Compound  Space group  Case  Theory  Remark  Result
Pt(SO4)2  C2/m  at 300 K  r2SCAN+rVV10  -  a-axis κ<sub>ph</sub> within one 100 nm crystallite 1.6 W/(m K); κ<sub>L</sub> ∥ b (within one 100 nm grain) 0.56 W/(m K); single-grain lattice thermal conductivity κ<sub>l</sub> (c axis, 100 nm grain) 12 W/(m K)
Ba<sub>2</sub>O  P4/nmm  -  r2SCAN+rVV10  -  density of states at the Fermi level 0.25 per eV per atom; Sommerfeld constant without mass enhancement 1.74 mJ/(mol K²)
TiVIr2  P4/mmm  -  r2SCAN  -  principal EFG component V<sub>zz</sub> at the Ir site 16.8 ×10²¹ V/m²; (V<sub>xx</sub> − V<sub>yy</sub>)/V<sub>zz</sub> at the Ir site 0.17; magnitude of e²qQ/h at the Ir site 331 MHz; highest ν<sub>NQR</sub>(Ir) 166 MHz
ordered Ta<sub>0.5</sub>Nb<sub>0.5</sub>Ir  P4/mmm  -  r2SCAN  -  magnitude of e²qQ/h at the Nb site 1.94 MHz; highest ν<sub>NQR</sub>(Nb) 0.323 MHz; principal EFG component V<sub>zz</sub> at the Ir site 4.33 ×10²¹ V/m²; (V<sub>xx</sub> − V<sub>yy</sub>)/V<sub>zz</sub> at the Ir site 0.00; magnitude of e²qQ/h at the Ir site 85.3 MHz; highest ν<sub>NQR</sub>(Ir) 42.7 MHz
SrAs  P-62m  O on As's site, site 4h at 1/3 2/3 0.21  DD-RSH-CAM  further charges may be stable  E(+1/-1) - E<sub>VBM</sub> 0.33 eV; E<sub>CBM</sub> - E(+1/-1) 0.53 eV
CuZn (110)/α-silicon nitride-structured Si<sub>3</sub>N<sub>4</sub> (10−10)  -  -  r2SCAN+rVV10  this method failed its lab check  ideal work of separation (W<sub>sep</sub>) 1.74 J/m2
V2RhPt9  P4/mmm  -  r2SCAN + SOC  -  MAE/V -1.22 MJ/m³; magnetocrystalline energy -0.68 meV per magnetic atom
AuInSe2  P42/m  -  r2SCAN+rVV10  -  principal EFG component V<sub>zz</sub> at the Au site -52.7 ×10²¹ V/m²; (V<sub>xx</sub> − V<sub>yy</sub>)/V<sub>zz</sub> at the Au site 0.11; magnitude of e²qQ/h at the Au site 697 MHz; highest ν<sub>NQR</sub>(Au) 349 MHz
Zr<sub>3</sub>AlC<sub>2</sub> MAX phase  -  mobile holes (h⁺)  HSE06 + SOC  -  largest ratio of power factor to scattering time at 300 K 1.0 ×10¹⁰ W/(m K² s); largest ratio of power factor to scattering time at 600 K 4.0 ×10¹⁰ W/(m K² s); largest ratio of power factor to scattering time at 900 K 6.9 ×10¹⁰ W/(m K² s)
BiGeTe<sub>3</sub>  P-31m  iodine atom occupying a tellurium lattice site  DD-RSH-CAM  -  E(+1/-1) - E<sub>VBM</sub> 0.55 eV; E<sub>CBM</sub> - E(+1/-1) 0.17 eV
SrSn<sub>3</sub>Se<sub>4</sub>  Pm  -  r2SCAN+rVV10  -  Se rms displacement from equilibrium along a, ⟨u_a²⟩^(1/2), at 298 K 0.120 Å; rms displacement of Se along the b axis at 298 K 0.105 Å; rms thermal displacement of Se atoms parallel to c at 298 K 0.113 Å
titanite-type CaGe2O5  C2/c  Mn on Ge's site, site 4e at 0 0.69 0.25  r2SCAN with HSE06 band edges  -  E(+1/0) - E<sub>VBM</sub> 2.33 eV; donor ionization energy (+1/0) 2.30 eV; acceptor ionization energy (0/-1) 2.94 eV; E<sub>CBM</sub> - E(0/-1) 1.69 eV; E(-1/-2) - E<sub>VBM</sub> 3.95 eV; E<sub>CBM</sub> - E(-1/-2) 0.67 eV
La<sub>6</sub>OsPt<sub>2</sub>Cl<sub>3</sub>  C2/m  -  r2SCAN+rVV10  -  principal EFG component V<sub>zz</sub> at the Os site -12.4 ×10²¹ V/m²; (V<sub>xx</sub> − V<sub>yy</sub>)/V<sub>zz</sub> at the Os site 0.13; magnitude of e²qQ/h at the Os site 257 MHz; highest ν<sub>NQR</sub>(Os) 129 MHz
Zn4InAs3  R-3m  holes  r2SCAN + SOC  The undoped crystal's own electrons and holes change the coefficient by 10 μV/K or more up to 10²¹ per cm³ at 300 K, up to 10²¹ at 600 K and up to 10²¹ at 900 K, and the second set's often at heavier doping and lower temperature too. Those values, of which some even have their sign reversed, hang on the overlap, and on giving electrons and holes the same relaxation time. r2SCAN can close a real gap. HSE06 gives these bands no gap  Seebeck coefficient at 600 K and a carrier concentration of 1e+21 cm⁻³ 1 μV/K
Ca<sub>2</sub>Au<sub>6</sub>Ge  P-3m1  -  r2SCAN  -  principal EFG component V<sub>zz</sub> at the Au site -11.0 ×10²¹ V/m²; (V<sub>xx</sub> − V<sub>yy</sub>)/V<sub>zz</sub> at the Au site 0.23
RbCoIrS<sub>3</sub>  P2<sub>1</sub>/m  -  r2SCAN  -  principal EFG component V<sub>zz</sub> at the Ir site 4.22 ×10²¹ V/m²; (V<sub>xx</sub> − V<sub>yy</sub>)/V<sub>zz</sub> at the Ir site 0.91; magnitude of e²qQ/h at the Ir site 83.3 MHz; highest ν<sub>NQR</sub>(Ir) 47.1 MHz
V2Al3  C2/m  -  r2SCAN  -  energy above the convex hull 68 meV atom⁻¹
Cr<sub>3</sub>N  C222<sub>1</sub>  -  r2SCAN + SOC  -  MAE/V 0.39 MJ/m³; magnetocrystalline energy 0.037 meV per magnetic atom
SrCa<sub>2</sub>Pd<sub>2</sub>Pt<sub>7</sub>  R-3m  neutral platinum vacancy defect, 18h position, fractional coordinates 0.17, 0.83, 0.25, under platinum-rich conditions  r2SCAN  ends as Pd on Pt's site beside a vacancy of Pd  defect formation enthalpy ΔH<sub>f</sub> 1.28 eV
CsCr<sub>2</sub>TiO<sub>8</sub>  C2/m  -  HSE06  -  size of the largest magnetic moment inside any chromium atomic sphere 0.69 Bohr magnetons; size of the largest magnetic moment inside any titanium atomic sphere 0.12 Bohr magnetons
Ti<sub>2</sub>FeNiIr<sub>2</sub>Al<sub>2</sub>  P-4m2  -  r2SCAN  -  universal anisotropy index A^U 1.7
Ca<sub>13</sub>Pt<sub>2</sub>  P-1  -  r2SCAN  -  interstitial electron count per f.u. 0.53
AuSn<sub>4</sub>  I4<sub>1</sub>/a  197Au Mössbauer spectrum  r2SCAN  -  Au quadrupole splitting 0.09 mm/s
CuAuF<sub>6</sub>  P2<sub>1</sub>/c  -  r2SCAN  -  square root of the per-axis mean-square displacement (MSD) of Cu at 0 K 0.038 Å; square root of the per-axis mean-square displacement (MSD) of Au at 0 K 0.030 Å; square root of the per-axis mean-square displacement (MSD) of F at 0 K 0.066 Å
Bi<sub>6</sub>TeO<sub>12</sub>  R-3  -  r2SCAN  -  hole effective mass including the polaron correction 4.5 mₑ
Fe4PdAl5  P4/mmm  -  r2SCAN + SOC  -  MAE/V 0.42 MJ/m³; magnetocrystalline energy 0.082 meV per magnetic atom
ζ-V<sub>2</sub>O<sub>5</sub>  -  -  r2SCAN  -  V rms displacement from equilibrium along a, ⟨u_a²⟩^(1/2), at 298 K 0.084 Å; rms displacement of V along the b axis at 298 K 0.066 Å; rms thermal displacement of V atoms parallel to c at 298 K 0.073 Å; O rms displacement from equilibrium along a, ⟨u_a²⟩^(1/2), at 298 K 0.103 Å; rms displacement of O along the b axis at 298 K 0.102 Å; rms thermal displacement of O atoms parallel to c at 298 K 0.097 Å
PbFCl-type LaSF (001) covered by cubic PbS (100)  -  -  r2SCAN+rVV10 with HSE06 band edges  this method missed its lab check  CBM of PbS relative to LaSF -0.31 eV
Sr2RhIrO8  P-1  193Ir Mössbauer spectrum  r2SCAN  -  Ir quadrupole splitting -3.06 mm/s; principal EFG component V<sub>zz</sub> at the Ir site -19.4 ×10²¹ V/m²; (V<sub>xx</sub> − V<sub>yy</sub>)/V<sub>zz</sub> at the Ir site 0.37
Sr<sub>2</sub>MgMoO<sub>6</sub>  I4/m  T = 300 K  r2SCAN  -  κ<sub>L</sub>,a 2.0 W/(m K); b-axis lattice thermal conductivity 2.0 W/(m K); c-axis lattice thermal conductivity 2.3 W/(m K)
yavapaiite-type BaHf(PO<sub>4</sub>)<sub>2</sub>  -  aluminum atom occupying a hafnium lattice site, at the defect's most favorable μ limit  r2SCAN with HSE06 band edges  further charges may be stable  ΔH<sub>f</sub> (E<sub>F</sub> = E<sub>VBM</sub> + E<sub>g</sub>/2) -0.37 eV
Sc<sub>2</sub>HfFe  Cmcm  -  r2SCAN + SOC  -  Sc orbital magnetic moment (spin quantization axis along a) 0.008 Bohr magnetons; Hf orbital magnetic moment (spin quantization axis along a) -0.013 Bohr magnetons; Fe orbital magnetic moment (spin quantization axis along a) 0.044 Bohr magnetons; Sc orbital moment for magnetization along the b axis 0.006 Bohr magnetons; Hf orbital moment for magnetization along the b axis -0.026 Bohr magnetons; Fe orbital moment for magnetization along the b axis 0.038 Bohr magnetons